DFT results

## O interstitial in an amorphous In-Zn mixed oxide (In:Zn = 1:1 by moles of metal), mean over sites
r2SCAN + transition-state theory results
remark: a learned potential made the glass; not checked against measurements; it may sooner change its charge at most sites; a lower hop is often missed
log₁₀(k/s⁻¹) for the lowest-barrier hop of the excess oxide ion, q = -2, 100 °C: 2.7
log₁₀(k/s⁻¹) for the lowest-barrier hop of the excess oxide ion, q = -2, 250 °C: 5.6
log₁₀(k/s⁻¹) for the lowest-barrier hop of the excess oxide ion, q = -2, 400 °C: 7.2

## HfZrO4 [Pc], W on Hf's site next to Y on Zr's site, an ordered alloy, in its lowest form at each charge
HSE06 hybrid DFT results
remark: the supercell may bias an open shell's anisotropy; not checked against measurements
P_min (q = -1, EF at VBM), lowest principal value of the elastic dipole tensor Pij (P > 0 for expansion): 1.4 eV
intermediate principal value of the elastic dipole tensor (positive = expansive) for charge state -1, Fermi level at the VBM: 5.9 eV
largest elastic dipole eigenvalue at charge -1, Fermi energy at the valence-band maximum (positive if the lattice expands): 9.7 eV

## HCOOH(ad) → COOH(ad) + H(ad) on Cp/Rh(111) (Cp precoverage 1.9 × 10¹⁴ cm⁻²), 1.57 nm² cell
RPBE//rev-vdW-DF2 results
reverse reaction barrier with respect to separately adsorbed products: 0.93 eV

## (0001)-oriented wurtzite Al0.86B0.14N between shorted (111)-oriented platinum electrodes, 8 cation planes thick, ordered alloy with zigzag chains of the rarer cation, fcc Pt strained to fit the film, abrupt single-domain model, planes counted from the interface that the polarization points away from
r2SCAN+rVV10 results
remark: not checked against measurements; an electrode reconstructed
plane-resolved DOS at E = EF in cation plane no. 1: 0.0052 per eV per cation
plane-resolved DOS at E = EF in cation plane no. 2: 0.0012 per eV per cation
plane-resolved DOS at E = EF in cation plane no. 3: 0.00014 per eV per cation
plane-resolved DOS at E = EF in cation plane no. 4: 2.2e-05 per eV per cation
plane-resolved DOS at E = EF in cation plane no. 5: 5.3e-05 per eV per cation
plane-resolved DOS at E = EF in cation plane no. 6: 0.00033 per eV per cation